DFT results

[DFT-LDA] ScBN2 [R3m] (remark: doubtful: it includes the strain energy of another functional's geometry): formation energy = -1.13 eV per atom
[revTPSS] PdAgSn4 [P4/mmm]: density of states within about 0.4 eV of the Fermi level = 0.467 states/eV per atom
[DFT (PBEsol)] GaY3Se2 [Immm], (001) in-plane biaxial strain of -1%: density of states within about 0.2 eV of the Fermi level = 0.223 states/eV per atom, energy relative to the unstrained cell = 2.151 meV/atom, mean in-plane stress, positive in tension = -1.468 GPa
[HSE06 hybrid DFT] ordered Zn0.8Cd0.2S0.4Te0.6 [Cm]: highest zone-centre vibration of the computed cell = 299.4 cm⁻¹, energy of mixing from Cd5S2Te3 and Zn5S2Te3 in the Imm2 structure = -2.490 meV/atom
[PET-MAD-S 1.6 (machine-learned potential)] SnPbLa2O6 [R-3]: volume = 16.0 Å³ per atom
[DFT (PBEsol)] RuTi2NbN4 [P3m1], lattice fixed to that of NbMo2RuN4: density of states within about 0.2 eV of the Fermi level = 0.713 states/eV per atom
[r2SCAN meta-GGA] Zn2MgPbSe2Te2 [Cm]: transverse speed of sound in a polycrystal = 1.560 km/s, elastic Debye temperature = 171.8 K
[DFT (PBEsol)] ordered Cd0.375Zn0.625S [P3m1]: volume = 21.2 Å³ per atom
[CAM-B3LYP] zinc-blende beryllium selenide [F-43m], (111) in-plane biaxial strain of -2.4%: lowest optical phonon at the zone centre (negative if imaginary) = 519.5 cm⁻¹
[r2SCAN meta-GGA] ordered Cs0.25Rb0.75O [C2]: mean electronic relative permittivity = 2.727, long-wavelength refractive index (mean over directions) = 1.651
[DFT (PBEsol)] titanium(IV) sulfide [Pa-3]: density of states within about 0.4 eV of the Fermi level = 0.654 states/eV per atom
[r2SCAN meta-GGA] Ca2NI [P6_3/mmc], 1.5 GPa: calculated smallest direct gap = 2.825 eV